compound; symmetry; functional; remark; formation energy [eV/atom]; experiment
LaGa2Cu3O6; C2/m; r²SCAN; -; -1.78; -
B₂NiPt; Pmn2₁; r²SCAN; -; -0.08; -
MgRhZnZr; F4̄3m; r²SCAN; -; -0.50; -
AsHfSb; P4/nmm; PET-MAD-S 1.6 (machine-learned potential); -; -0.51; -
Al4GaAs5; Imm2; r²SCAN; -; -0.60; -
ordered InP₀.₂₅Sb₀.₇₅; R3m; r²SCAN; -; -0.23; -
MnHfH6; R-3m; r²SCAN+rVV10; -; -0.05; -
CsYTe2; P-3m1; PBEsol; -; -1.38; -
Al₂NP; P3m1; LAK; doubtful: it includes the strain energy of another functional's geometry; -0.81; -
Al₂Cu₂S₂SeTe; P1; rSCAN; doubtful: it includes the strain energy of another functional's geometry; -0.77; -
CaO₄W; P2/c; LAK; doubtful: it includes the strain energy of another functional's geometry; -2.92; CaO4W (I41/a): formation enthalpy -392.5 kcal/mol (298 K)
AsCa₂CdSb; Cmc2₁; rev-vdW-DF2; doubtful: it includes the strain energy of another functional's geometry; -0.89; -
WRhAl; P3112; r²SCAN+D3(BJ)+SOC; -; -0.25; -
Ba₂O₄Sc; I4/mmm; vdW-DF2; -; -3.18; -
Ba₄Ge₃O₁₀; I4/mmm; LAK; doubtful: it includes the strain energy of another functional's geometry; -2.43; -
Ga₂Hg₂O₅; R3m; PBEsol; -; -1.05; -